V2CaO6 (space group C2/m, monoclinic) by DFT (PBEsol) => heat of formation -2.65 eV atom⁻¹; vs experimental value: formation enthalpy = -2329.3 kJ/mol (single crystal, 298 K)
V2GeC (space group P63/mmc, hexagonal) by vdW-DF3-opt2 => heat of formation -0.54 eV atom⁻¹